Calculated properties

DFT-r2SCAN run on Cd₃HgS₂Te₂ (Pmm2, orthorhombic) finished: harmonic average of the effective mass of holes over crystal directions = 0.183 m0, GH = 14.32 GPa, aggregate Young's modulus Y (VRH) = 39.16 GPa, Poisson's ratio (Voigt–Reuss–Hill average) = 0.367, longitudinal sound speed in the polycrystalline material = 3.397 km/s
r2SCAN+D3(BJ) run on As₂O₃ (arsenic(III) oxide) (R3m, rhombohedral), -3% [11̄00] uniaxial strain, lateral dimensions fixed finished: harmonic average of the effective mass of holes over crystal directions = 1.041 m0, strain energy = 8.669 meV/atom, stress along the uniaxial loading direction (positive for tension) = -5.237 GPa
DFT (LDA) run on MgTl₂CdF₆ (P4/mmm, tetragonal) (remark: doubtful) finished: harmonic average of the effective mass of holes over crystal directions = 0.896 m0
DFT-r2SCAN run on RbVN₂ (Fd3̄m, cubic) (remark: doubtful) finished: harmonic average of the effective mass of holes over crystal directions = 0.290 m0
DFT (LDA) run on Ne (neon) (Im3̄m, cubic), under biaxial strain of +3% in the (001) plane, other dimensions fixed (remark: doubtful) finished: harmonic average of the effective mass of holes over crystal directions = 4.066 m0
r2SCAN+D3(BJ) run on ScHSSe (Cmc2₁, orthorhombic), ε_biax = +2% in the (010) plane (remark: doubtful) finished: harmonic average of the effective mass of holes over crystal directions = 0.542 m0
rVV10 run on C4H7BrINS2 (Cc), -1.5% uniaxial strain along [100] finished: harmonic average of the effective mass of holes over crystal directions = 2.229 m0, strain energy = 0.046 meV/atom, stress along the uniaxial loading direction (positive for tension) = -0.058 GPa
DFT-HSE06 run on elpasolite-type Cs₂KBiBr₆ (remark: doubtful) finished: harmonic average of the effective mass of holes over crystal directions = 1.998 m0
rVV10 run on thiourea phase V (CH₄N₂S), +1.2% strain applied along the [001] axis finished: harmonic average of the effective mass of holes over crystal directions = 1.247 m0, strain energy = 0.097 meV/atom, stress along the uniaxial loading direction (positive for tension) = 0.216 GPa
DFT-PBEsol run on BiAlF₆ (R3̄, rhombohedral) (remark: doubtful) finished: harmonic average of the effective mass of holes over crystal directions = 6.794 m0
r2SCAN+D3(BJ)-ATM run on C₂H₄P₄ (Cc, monoclinic) finished: harmonic average of the effective mass of holes over crystal directions = 1.185 m0
TASK run on tetragonal perovskite SZO, under 6 GPa pressure (remark: doubtful) finished: harmonic average of the effective mass of holes over crystal directions = 0.802 m0
SG4 run on AlSeCl₇ (P1, triclinic) (remark: doubtful) finished: harmonic average of the effective mass of holes over crystal directions = 6.055 m0
DFT-PBEsol run on Mg7S5Se2 (R-3m), -0.8% biaxial strain in the (0001) plane finished: harmonic average of the effective mass of holes over crystal directions = 0.505 m0, strain energy = 1.201 meV/atom, average of the two in-plane principal stresses (tension taken as positive) = -1.319 GPa
HSE06+D3 run on Ba₂SOCl₂ (C2, monoclinic) (remark: doubtful) finished: harmonic average of the effective mass of holes over crystal directions = 2.886 m0
r2SCAN+D3(BJ) run on CdBi₂S₄ (R3̄m, rhombohedral), -1.5% strain applied along the [11̄00] axis finished: harmonic average of the effective mass of holes over crystal directions = 1.441 m0, strain energy = 1.374 meV/atom, stress along the uniaxial loading direction (positive for tension) = -1.185 GPa